Computed values

compound & space group & functional & energy spacing of the two uppermost valence bands [eV] \\
\hline
Na$_{2}$YAcF$_{8}$ & I$\bar{4}$m2 & r2SCAN & 0.02 \\
Sr$_{2}$CaMoO$_{6}$ & C2/m & r2SCAN & 0.08 \\
Li$_{2}$SrGeO$_{2}$S$_{2}$ & C2 & r2SCAN & 0.04 \\
Ag3ClF2 & Pmmn & r2SCAN & 0.00 \\